When tetragonal In2ClF2 in I4/mmm is calculated with r2SCAN+rVV10, the plasma frequency ωp along a is 2.12 eV, the b-axis plasma energy ħω_p is 2.12 eV, the unscreened plasma frequency along c is 3.34 eV and the maximum plasma frequency over all directions is 3.34 eV.
We ran r2SCAN+rVV10 on rock-salt indium monotelluride and found that its plasma frequency ωp along a is 6.77 eV, its b-axis plasma energy ħω_p is 6.77 eV, its unscreened plasma frequency along c is 6.77 eV and its maximum plasma frequency over all directions is 6.77 eV.